Computed values

At the DFT (PBEsol) level, LaCr4Se8 (R-3m) shows an electronic density of states near the Fermi level (within about 0.4 eV) of 0.412 states/eV per atom, a degree of spin polarisation around EF of 86.36 % and a largest atomic spin magnetic moment of 2.796 μ_B.
At the DFT (PBEsol) level, substitutional fluorine on the oxygen site (F_O) in Cs4PtO4 (I4/m) (1 of 16 replaced) shows an electronic density of states near the Fermi level (within about 0.4 eV) of 0.709 states/eV per atom.